magnesium boronitride in No. 123 | PBEsol | lattice parameter a: 3.079 Å | c: 7.857 Å | density: 2.803 g/cm³ | mean nearest-neighbour distance: 1.756 Å [experiment: Mg3BN3 (tetragonal, high-pressure phase): density = 2.8 g/cm³ (calculated from lattice parameters)]
In5GaN2As4 in No. 8 | r2SCAN | lattice parameter a: 20.87 Å | length of lattice vector b: 3.966 Å | c: 7.015 Å | density: 5.895 g/cm³ | mean nearest-neighbour distance: 2.329 Å | interaxial angle β in the conventional cell: 109.5 °
C2F3N in No. 14, at 1.5 GPa | r2SCAN+D3(BJ) | lattice parameter a: 4.237 Å | length of lattice vector b: 9.053 Å | c: 7.919 Å | density: 2.079 g/cm³ | mean nearest-neighbour distance: 1.268 Å
BeHg3STe3 in No. 25 | r2SCAN | lattice parameter a: 4.276 Å | length of lattice vector b: 8.866 Å | c: 6.156 Å | density: 7.297 g/cm³ | mean nearest-neighbour distance: 2.554 Å
ScInAlN3 in No. 156, -1.2% uniaxial strain along [0001] | r2SCAN | lattice parameter a: 3.408 Å | c: 16.00 Å | density: 4.720 g/cm³ | mean nearest-neighbour distance: 2.008 Å | shortest In nearest-neighbour distance: 2.107 Å | longest In–neighbour distance in the first coordination sphere: 2.212 Å
BeGa2Te4 in No. 82 | HSE06 | lattice parameter a: 5.840 Å | c: 11.78 Å | density: 5.449 g/cm³ | mean nearest-neighbour distance: 2.515 Å | shortest Ga nearest-neighbour distance: 2.635 Å | longest Ga–neighbour distance in the first coordination sphere: 2.644 Å
chalcopyrite zinc silicon diphosphide in No. 122, -1.6% biaxial strain in the (110) plane | HSE06 | lattice parameter a: 5.386 Å | c: 10.30 Å | density: 3.456 g/cm³ | mean nearest-neighbour distance: 2.262 Å | shortest Zn nearest-neighbour distance: 2.351 Å | longest Zn–neighbour distance in the first coordination sphere: 2.372 Å [experiment: unstrained ZnSiP2 (I-42d): density = 3.39 g/cm³ (X-ray); unstrained ZnSiP2 (chalcopyrite, I-42d): a = 5.399 Å (298 K)]
hcp elemental ruthenium in No. 194, +1.5% uniaxial strain along [11-20] | r2SCAN | lattice parameter a: 2.711 Å | c: 4.252 Å | density: 12.29 g/cm³ | mean nearest-neighbour distance: 2.639 Å | shortest Ru nearest-neighbour distance: 2.639 Å | longest Ru–neighbour distance in the first coordination sphere: 2.749 Å [experiment: unstrained Ru (P63/mmc): density = 12.45 g/cm³ (wrought metal); unstrained Ru (hexagonal, P63/mmc): a = 2.71, c = 4.28 Å]
Ru4RhNi in P3m1, at 7.5 GPa | r2SCAN | lattice parameter a: 2.662 Å | c: 12.53 Å | density: 12.22 g/cm³ | mean nearest-neighbour distance: 2.566 Å | shortest Rh nearest-neighbour distance: 2.627 Å | longest Rh–neighbour distance in the first coordination sphere: 2.675 Å
NiTa2O6 in Cmmm | r2SCAN (remark: not the ground state) | lattice parameter a: 6.594 Å | length of lattice vector b: 6.675 Å | c: 9.287 Å | density: 8.395 g/cm³ | mean nearest-neighbour distance: 1.952 Å
Zr2Mn3Ga in No. 194 | PBE | lattice parameter a: 4.978 Å | c: 8.310 Å
MnPt2Ni3 in No. 47 | PBEsol | lattice parameter a: 2.661 Å | length of lattice vector b: 3.532 Å | c: 7.875 Å | density: 13.94 g/cm³ | mean nearest-neighbour distance: 2.530 Å | shortest Ni nearest-neighbour distance: 2.459 Å